Relaxed structures from a DFT study of C on In's site at the P core of the 90° Shockley partial in InP (F-43m)

They can include metastable forms and reference structures, such as a clean host or a free molecule. Learned potentials proposed many of the starting structures, and made any amorphous part.

The defect in the dipole's cell (CIn287P288, charge -1), relaxed in r2SCAN:
576
Lattice="20.4103 -20.5032 0.021 22.9027 20.5032 -0.0398 0 0 16.707" pbc="T T T"
P 11.42 -10.68 0.017
In 30.838 -6.538 -0.004
In 8.95 -6.368 0.014
P 30.795 -3.946 0.008
P 37.688 -3.935 0.001
P 8.849 -3.812 0.012
In 3.961 -2.975 0.004
In 1.107 0.431 -0.002
In 8.183 0.417 0.03
P 36.878 2.928 -0.016
P 22.066 2.994 -0.009
In 17.372 3.907 0.002
P 31.887 6.324 0.027
P 17.435 6.449 0.023
P 24.596 6.421 -0.002
In 34.306 7.236 -0.015
In 12.656 7.267 -0.007
In 19.826 7.287 0.009
In 27.021 7.256 -0.003
P 12.657 9.798 0.032
P 19.836 9.838 0.026
P 27.053 9.82 -0.002
In 22.231 10.696 0.003
In 29.473 10.677 0.006
P 29.438 13.242 -0.014
P 22.177 13.254 -0.003
In 17.398 14.02 0.029
In 24.582 14.105 -0.016
In 19.629 17.492 -0.03
P 3.533 -0.435 0.059
In 31.864 3.733 0.084
In 15.05 10.613 0.088
In 14.54 0.606 0.194
P 15.037 13.152 0.173
In 33.176 -3.132 0.282
P 33.922 -0.651 0.883
In 12.05 0.605 1.46
P 35.994 -0.642 1.731
P 12.752 -3.715 1.924
In 27.149 -6.427 2.034
In 12.676 -6.296 2.024
P 30.051 -0.522 1.973
P 22.947 -0.431 2.043
In 25.388 0.44 1.969
In 40.841 0.446 2.033
P 11.42 3.047 2.013
P 25.71 2.988 2.05
In 28.174 3.793 2.04
In 6.756 3.904 2.028
In 9.07 7.292 2.03
In 23.22 17.511 2.05
P 22.838 20.058 2.041
P 17.624 -17.507 2.083
In 20.036 -16.646 2.089
P 19.917 -14.092 2.086
P 27.086 -14.055 2.063
In 15.036 -13.267 2.091
In 22.326 -13.236 2.083
P 15.047 -10.686 2.085
P 22.296 -10.68 2.077
P 29.458 -10.674 2.076
In 31.877 -9.908 2.139
In 10.218 -9.769 2.111
In 17.477 -9.82 2.082
In 24.7 -9.817 2.074
P 17.542 -7.253 2.08
P 24.743 -7.263 2.054
P 10.234 -7.18 2.099
In 19.979 -6.406 2.054
P 27.228 -3.868 2.053
P 5.219 -3.817 2.105
P 20.103 -3.843 2.079
In 36.507 -3.155 2.104
In 29.63 -3.068 2.057
In 22.529 -2.974 2.052
In 7.643 -2.911 2.138
In 15.278 -2.916 2.054
P 15.898 -0.426 2.121
In 4.782 0.434 2.128
In 18.274 0.433 2.106
P 4.392 2.98 2.067
P 18.499 2.991 2.093
In 35.543 3.712 2.07
In 20.893 3.86 2.087
In 13.783 3.951 2.058
P 35.513 6.312 2.063
P 20.997 6.418 2.102
P 28.249 6.368 2.069
P 13.836 6.481 2.107
In 30.682 7.22 2.119
In 16.243 7.258 2.122
In 23.399 7.283 2.09
P 23.43 9.843 2.097
P 30.71 9.806 2.091
In 18.636 10.663 2.124
In 25.844 10.694 2.087
P 18.59 13.215 2.133
P 25.803 13.258 2.081
In 20.971 14.085 2.098
In 28.222 14.125 2.079
P 20.833 16.642 2.061
P 31.866 -7.38 2.159
P 7.237 -0.372 2.249
P 33.035 2.867 2.234
P 16.254 9.798 2.17
In 34.238 -6.562 2.289
P 34.165 -4.017 2.418
In 32.351 0.393 2.624
P 12.316 -0.411 3.853
In 28.832 0.42 4.001
In 37.075 0.418 3.979
P 28.245 -7.328 4.145
P 13.872 -7.182 4.142
In 23.548 -6.402 4.132
P 30.635 -4.074 4.148
P 23.682 -3.845 4.144
In 26.087 -2.984 4.129
In 11.645 -2.878 4.085
P 26.444 -0.437 4.109
P 39.559 -0.44 4.051
In 1.13 0.432 4.148
P 14.91 2.997 4.144
P 36.848 2.964 4.141
P 7.873 3.109 4.139
In 39.287 3.835 4.125
In 10.263 3.948 4.114
In 24.507 3.857 4.144
P 10.255 6.487 4.125
P 24.432 16.646 4.145
In 19.63 17.522 4.137
P 21.227 -17.519 4.177
In 23.629 -16.658 4.18
P 16.279 -14.107 4.175
P 23.508 -14.104 4.174
In 18.7 -13.247 4.173
In 25.904 -13.245 4.167
P 11.429 -10.682 4.19
P 18.682 -10.686 4.169
P 25.857 -10.695 4.166
In 28.257 -9.868 4.161
In 13.844 -9.767 4.166
In 21.098 -9.831 4.164
P 21.143 -7.272 4.153
In 30.657 -6.597 4.219
In 16.327 -6.363 4.166
In 9.031 -6.238 4.191
P 37.698 -3.908 4.213
P 16.432 -3.798 4.181
P 9.064 -3.63 4.196
In 3.934 -2.992 4.184
In 18.901 -2.965 4.163
P 3.535 -0.448 4.171
P 19.362 -0.433 4.229
In 14.709 0.421 4.201
In 21.793 0.435 4.164
P 29.36 2.94 4.165
P 22.088 2.988 4.162
In 17.305 3.839 4.178
P 31.886 6.342 4.236
P 17.399 6.396 4.218
P 24.618 6.42 4.165
In 34.315 7.232 4.158
In 12.654 7.292 4.202
In 19.794 7.255 4.194
In 27.042 7.266 4.158
P 12.641 9.825 4.239
P 19.818 9.812 4.216
P 27.083 9.839 4.165
In 22.214 10.678 4.191
In 29.506 10.723 4.172
P 22.157 13.236 4.197
P 29.51 13.308 4.158
In 17.391 14.038 4.229
In 24.564 14.089 4.172
In 31.854 3.76 4.317
In 15.048 10.611 4.259
P 15.03 13.148 4.342
In 8.358 0.593 4.38
In 32.921 -3.14 4.486
P 32.25 -0.642 5.108
In 10.844 0.598 5.653
P 30.169 -0.626 5.92
P 36.12 -0.506 6.128
In 40.812 0.427 6.144
In 24.677 -9.825 6.248
P 17.535 -7.254 6.247
P 24.691 -7.272 6.232
In 19.962 -6.405 6.246
In 27.089 -6.443 6.217
P 27.174 -3.888 6.231
P 20.101 -3.849 6.242
In 29.566 -3.117 6.203
In 22.524 -2.976 6.236
P 22.955 -0.437 6.249
In 25.361 0.465 6.226
P 11.429 3.049 6.18
P 25.691 3.009 6.244
In 20.891 3.839 6.25
In 28.136 3.844 6.234
In 9.064 7.29 6.223
In 28.217 14.102 6.241
P 20.822 16.65 6.233
In 23.212 17.517 6.231
P 22.844 20.07 6.191
P 17.599 -17.521 6.258
In 20.018 -16.662 6.263
P 19.903 -14.104 6.265
P 27.081 -14.061 6.27
In 15.076 -13.224 6.265
In 22.314 -13.249 6.264
P 15.06 -10.656 6.252
P 22.278 -10.691 6.258
P 29.445 -10.671 6.261
In 31.847 -9.863 6.345
In 10.223 -9.769 6.278
In 17.489 -9.814 6.259
P 31.826 -7.328 6.344
P 10.237 -7.181 6.275
In 12.68 -6.298 6.257
P 5.2 -3.847 6.263
P 12.742 -3.713 6.265
In 36.493 -3.056 6.281
In 7.612 -2.918 6.263
In 15.25 -2.907 6.294
P 6.991 -0.43 6.316
In 4.621 0.426 6.294
In 18.121 0.432 6.305
P 4.382 2.984 6.254
P 18.484 2.978 6.264
In 35.637 3.837 6.273
In 6.756 3.893 6.256
In 13.809 3.899 6.251
P 21.001 6.4 6.272
P 28.239 6.406 6.259
P 35.561 6.4 6.25
P 13.808 6.463 6.306
In 16.214 7.263 6.307
In 23.405 7.265 6.256
In 30.671 7.255 6.303
P 23.435 9.825 6.269
P 30.707 9.832 6.269
In 18.611 10.656 6.305
In 25.848 10.674 6.257
P 18.542 13.207 6.34
P 25.802 13.236 6.251
In 20.932 14.088 6.283
In 34.217 -6.538 6.435
P 15.657 -0.369 6.418
P 33.219 2.932 6.421
P 16.215 9.812 6.366
P 34.18 -3.991 6.49
In 33.837 0.452 6.808
P 10.573 -0.43 8.029
P 26.641 -0.421 8.24
In 29.138 0.416 8.178
In 37.354 0.397 8.163
In 25.898 -13.189 8.341
P 25.871 -10.643 8.339
In 13.849 -9.801 8.349
In 28.27 -9.789 8.334
P 21.143 -7.26 8.344
P 13.901 -7.23 8.324
P 28.272 -7.243 8.301
In 16.344 -6.394 8.344
In 23.556 -6.394 8.335
P 16.484 -3.839 8.34
P 23.684 -3.833 8.327
P 30.752 -3.845 8.323
In 18.932 -2.987 8.341
In 11.27 -2.899 8.257
In 26.086 -2.944 8.308
P 19.364 -0.452 8.341
P 39.74 -0.461 8.278
In 21.769 0.44 8.319
P 36.878 2.932 8.343
P 7.935 2.997 8.324
P 22.074 2.989 8.343
P 29.394 2.963 8.304
P 14.999 3.121 8.348
In 10.296 3.916 8.278
In 24.491 3.864 8.335
In 39.292 3.85 8.322
P 10.252 6.464 8.308
In 34.31 7.245 8.344
P 29.443 13.243 8.339
In 24.58 14.102 8.339
P 24.452 16.66 8.318
In 19.619 17.482 8.329
P 21.219 -17.52 8.353
In 23.617 -16.652 8.357
P 16.286 -14.092 8.358
P 23.514 -14.094 8.352
In 18.709 -13.236 8.359
P 11.422 -10.673 8.373
P 18.687 -10.674 8.355
In 21.107 -9.819 8.354
In 8.955 -6.367 8.367
In 30.668 -6.408 8.406
P 37.669 -3.935 8.365
P 8.852 -3.811 8.366
In 3.961 -2.977 8.359
P 3.531 -0.438 8.419
In 1.104 0.427 8.353
In 8.185 0.419 8.387
In 17.377 3.907 8.357
P 31.889 6.344 8.39
P 17.439 6.449 8.382
P 24.602 6.419 8.351
In 19.83 7.284 8.363
In 27.027 7.254 8.355
In 12.624 7.352 8.393
P 19.838 9.834 8.382
P 27.059 9.818 8.353
In 14.993 10.66 8.447
In 22.232 10.692 8.358
In 29.477 10.679 8.361
P 22.174 13.25 8.357
In 17.281 14.017 8.424
In 14.543 0.607 8.55
In 31.871 3.758 8.466
P 12.57 9.917 8.482
In 33.153 -3.1 8.635
P 14.86 13.203 8.594
P 33.93 -0.632 9.236
In 12.053 0.609 9.815
P 35.998 -0.64 10.085
P 12.753 -3.717 10.278
P 30.054 -0.536 10.34
In 25.387 0.443 10.329
P 17.629 -17.507 10.439
In 20.041 -16.643 10.446
P 19.926 -14.088 10.444
P 27.088 -14.036 10.417
In 15.032 -13.271 10.448
In 22.335 -13.23 10.445
P 15.043 -10.689 10.443
P 22.312 -10.675 10.44
P 29.438 -10.659 10.416
In 17.473 -9.823 10.444
In 24.716 -9.806 10.447
P 17.529 -7.255 10.448
P 24.733 -7.257 10.42
In 19.961 -6.404 10.441
In 27.135 -6.4 10.407
In 12.677 -6.297 10.38
P 20.099 -3.843 10.442
P 27.203 -3.845 10.383
In 29.62 -3.092 10.447
In 22.525 -2.969 10.42
In 15.281 -2.922 10.407
P 22.945 -0.427 10.402
In 40.843 0.445 10.39
P 4.397 2.99 10.421
P 18.506 2.985 10.443
P 25.708 2.99 10.411
P 11.423 3.052 10.368
In 35.535 3.704 10.431
In 28.17 3.799 10.425
In 6.758 3.919 10.385
In 20.899 3.855 10.437
In 13.779 3.97 10.407
P 35.51 6.306 10.419
P 28.248 6.373 10.438
In 9.069 7.307 10.389
In 23.406 7.279 10.443
P 23.437 9.839 10.448
P 30.71 9.811 10.449
In 25.849 10.693 10.44
P 25.811 13.256 10.43
In 20.946 14.084 10.442
In 28.228 14.126 10.431
P 20.832 16.642 10.415
In 23.219 17.513 10.405
P 22.84 20.063 10.402
In 10.219 -9.768 10.468
P 10.235 -7.18 10.454
P 5.222 -3.815 10.459
In 36.492 -3.153 10.471
In 7.645 -2.909 10.492
P 15.902 -0.434 10.47
In 4.784 0.441 10.483
In 18.277 0.428 10.457
P 21.006 6.412 10.451
P 13.829 6.506 10.462
In 30.68 7.227 10.482
In 16.239 7.278 10.469
P 16.231 9.82 10.505
In 18.621 10.662 10.471
P 18.558 13.214 10.477
In 31.766 -9.696 10.613
P 7.237 -0.369 10.604
P 33.032 2.837 10.601
P 31.433 -7.075 10.745
In 33.993 -6.535 10.764
P 34.14 -4.002 10.759
In 32.356 0.346 11.011
C 30.251 -6.244 11.845
P 12.316 -0.412 12.205
P 28.695 -7.057 12.313
P 30.534 -4.539 12.338
In 37.074 0.413 12.334
In 11.644 -2.878 12.438
P 39.56 -0.439 12.407
In 28.837 0.373 12.376
P 21.253 -17.494 12.53
In 23.655 -16.615 12.533
P 16.282 -14.107 12.529
P 23.564 -14.051 12.528
In 18.705 -13.243 12.529
In 25.964 -13.148 12.522
P 11.424 -10.69 12.546
P 18.691 -10.682 12.526
P 25.996 -10.571 12.516
In 13.838 -9.771 12.522
In 21.109 -9.825 12.524
In 28.43 -9.677 12.523
P 21.168 -7.266 12.523
P 13.866 -7.185 12.501
In 16.319 -6.364 12.531
In 23.583 -6.404 12.517
In 9.031 -6.237 12.545
P 16.43 -3.799 12.539
P 23.687 -3.845 12.505
P 9.065 -3.63 12.55
In 3.936 -2.986 12.537
In 18.899 -2.964 12.524
In 26.096 -2.993 12.484
P 3.539 -0.441 12.526
P 26.436 -0.444 12.468
In 14.711 0.414 12.545
In 21.79 0.438 12.521
In 1.14 0.452 12.502
P 29.359 2.902 12.536
P 14.916 2.988 12.477
P 22.086 2.99 12.52
P 36.851 2.958 12.496
P 7.877 3.118 12.493
In 17.307 3.838 12.521
In 39.289 3.835 12.479
In 24.504 3.855 12.505
In 10.267 3.959 12.468
P 24.616 6.418 12.523
P 10.257 6.499 12.476
In 34.31 7.222 12.515
In 12.641 7.345 12.543
In 19.799 7.253 12.538
In 27.039 7.269 12.521
P 27.082 9.841 12.523
In 22.217 10.678 12.535
In 29.504 10.725 12.529
P 22.165 13.236 12.526
P 29.51 13.309 12.513
In 24.569 14.092 12.514
P 24.436 16.649 12.496
In 19.628 17.523 12.491
P 37.698 -3.914 12.56
P 19.359 -0.432 12.585
P 31.881 6.328 12.592
P 17.404 6.396 12.551
P 19.823 9.808 12.551
P 12.614 9.879 12.601
In 15.027 10.637 12.597
In 17.346 14.032 12.566
In 8.359 0.599 12.733
In 31.846 3.743 12.671
P 14.98 13.167 12.701
In 32.821 -3.425 12.866
P 32.231 -0.852 13.431
In 10.844 0.6 14.004
P 30.14 -0.849 14.227
P 24.881 -7.253 14.542
P 31.763 -7.221 14.497
In 27.352 -6.455 14.501
In 29.639 -3.402 14.509
P 36.121 -0.527 14.478
In 40.816 0.434 14.497
P 11.43 3.048 14.529
P 22.849 20.08 14.54
P 17.61 -17.513 14.609
In 20.029 -16.65 14.614
P 19.923 -14.091 14.616
P 27.102 -14.032 14.622
In 15.066 -13.236 14.617
In 22.336 -13.231 14.612
P 15.057 -10.665 14.605
P 22.324 -10.671 14.605
P 29.51 -10.63 14.62
In 10.219 -9.774 14.632
In 17.486 -9.815 14.611
In 24.731 -9.801 14.587
P 17.541 -7.254 14.604
P 10.232 -7.184 14.63
In 19.971 -6.404 14.605
In 12.673 -6.3 14.613
P 27.188 -3.912 14.582
P 5.2 -3.845 14.615
P 20.106 -3.847 14.6
P 12.739 -3.714 14.619
In 36.482 -3.078 14.623
In 22.531 -2.975 14.594
In 7.611 -2.917 14.615
In 15.246 -2.906 14.648
P 22.947 -0.435 14.607
In 4.626 0.439 14.645
In 25.355 0.455 14.585
P 4.392 3 14.607
P 18.479 2.982 14.614
P 25.687 3 14.603
In 20.885 3.843 14.604
In 28.135 3.829 14.593
In 35.616 3.801 14.623
In 6.763 3.918 14.605
In 13.817 3.879 14.58
P 13.826 6.434 14.605
P 20.996 6.404 14.624
P 28.236 6.394 14.615
P 35.551 6.372 14.603
In 9.083 7.331 14.572
In 16.223 7.258 14.642
In 23.4 7.268 14.61
P 23.431 9.829 14.62
P 30.703 9.826 14.623
In 18.622 10.65 14.641
In 25.843 10.679 14.61
P 18.581 13.201 14.637
P 25.799 13.24 14.601
In 20.958 14.093 14.612
In 28.215 14.103 14.594
P 20.831 16.655 14.582
In 23.218 17.527 14.579
In 31.892 -9.706 14.729
P 6.991 -0.428 14.665
In 18.117 0.437 14.658
In 30.667 7.248 14.656
P 16.231 9.803 14.68
P 15.654 -0.368 14.768
P 33.202 2.856 14.755
In 34.146 -6.637 14.853
P 34.202 -4.068 14.87
In 33.8 0.35 15.114
P 10.571 -0.431 16.379
In 29.141 0.335 16.469
In 37.343 0.392 16.514
In 23.645 -6.405 16.63
In 11.267 -2.899 16.61
P 39.737 -0.454 16.628
P 26.635 -0.447 16.593
P 29.398 2.902 16.636
In 10.292 3.912 16.628
P 21.222 -17.516 16.706
In 23.62 -16.649 16.711
P 16.289 -14.091 16.708
P 23.521 -14.09 16.705
In 18.712 -13.232 16.705
In 25.906 -13.186 16.696
P 18.697 -10.669 16.7
P 25.892 -10.641 16.693
In 13.846 -9.804 16.7
In 21.12 -9.813 16.69
In 28.299 -9.801 16.688
P 21.206 -7.253 16.673
P 28.377 -7.256 16.689
P 13.898 -7.232 16.676
In 16.34 -6.392 16.695
P 16.481 -3.835 16.694
P 23.708 -3.841 16.676
In 18.928 -2.981 16.692
In 26.117 -2.974 16.668
P 19.358 -0.446 16.696
In 21.762 0.445 16.675
P 7.932 2.994 16.67
P 14.995 3.119 16.694
In 24.485 3.865 16.688
In 39.292 3.851 16.67
P 10.255 6.457 16.653
P 24.452 16.663 16.668
